Calculated properties

formula & symmetry & system & functional & remark & result \\
\hline
amorphous SiO2 with 4.1 OH per nm² & - & etch step (*O)3SiF + HF(g) → (*O)2SiF2 + *OH (HF breaking the Si-O back bond), at a site where one Si atom starts bonded to F at 1.58, O at 1.60, O at 1.61, O at 1.63 Å, 1.45 nm² cell & r²SCAN+rVV10 & this method missed its lab check on barriers; one patch of a glass that a learned potential made; one site of one small amorphous model; the reference surface relaxed to a lower form; the surface is metastable, as it has a lower form & forward activation barrier starting from the adsorbed reactant 1.40 eV \\
wurtzite AlN & P63mc & As on N's site, net spin 2 μB at charge +2 and 1 μB at charge +1 & HSE06 hybrid DFT & the spin is unsure & mass-weighted displacement ΔQ between charge states +2 and +1 1.55 amu^½ Å; largest atom displacement on changing charge state, +2/+1 0.13 Å \\
3C-SiC & F$\bar{4}$3m & vacancy–phosphorus complex (V$_{Si}$–P$_{Si}$), 3C polytype, charge -1, Cs symmetry, atom: the defect's P, with 4 C as neighbours & r2SCAN meta-GGA & - & largest eigenvalue of the on-site force-constant matrix (all other atoms held fixed) 38.4 eV/Å²; self-force constant along the middle principal axis with the rest of the lattice frozen 28.7 eV/Å²; minimum principal value of the onsite force-constant tensor Φ$_{ii}$ (all other atoms clamped) 25.7 eV/Å² \\
HfSiO4 & I41/amd & B on Si's site next to Si on Hf's site, charge -2, spin 1/2, about Cs symmetry, nucleus: Hf with 8 O at 2.10 to 2.32 Å, 3.34 Å from the atom with the most spin, mean of 2 alike & DD-PBE0 on HSE06 geometries & - & Voronoi spin population of the atom 0.002 electrons \\
aqueous conversion of [Cd(C2H7O7P2)(H2O)4]⁺ (octahedral, singlet, ligand bound by 1 alcohol OH and 1 phosphoryl O, protonated at coordinated alcohol O and phosphoryl O ×3) to [Cd(C2H7O7P2)(H2O)5]⁺ (octahedral, singlet, ligand bound by 1 phosphoryl O, protonated at alcohol O and phosphoryl O ×3) & - & balanced by liquid water; ligand, in any protonation state: 1-hydroxyethane-1,1-diphosphonate & LC-ωPBE-D3(BJ)/SMD//B3LYP-D4 with no outer waters & not checked against measurements & standard Gibbs free energy change at 25 °C 9.5 kJ mol⁻¹ \\
gaseous GeOBr & - & name: bromooxogermanium & binary-encounter-Bethe (BEB) theory on Hartree-Fock orbitals with an ωB97M-V threshold & this method missed its lab check; its ionization threshold is unsure & maximum total electron-impact ionization cross section 8.03 Å² \\
RuAl & Pm-3m & Ru migration by the vacancy mechanism, self-diffusion, rich limits set by the pure elements or spontaneous vacancies, ignoring other compounds & PBEsol on r²SCAN geometries & the same calculation in r2SCAN missed its lab check; diffusion in real samples may be far faster & diffusion activation energy at the equilibrium vacancy concentration under Ru-rich conditions 4.07 eV; diffusion activation energy at the equilibrium vacancy concentration under Al-rich conditions 2.82 eV \\
Ga at the Σ13 (431)[-111] symmetric tilt grain boundary in bcc Mo & - & substituting for Mo 1.7 Å from the boundary plane, one solute atom per 1.01 nm² & r2SCAN meta-GGA & this method missed its lab check & segregation energy relative to a substitutional site in bulk Mo (negative = favorable segregation) -0.19 eV \\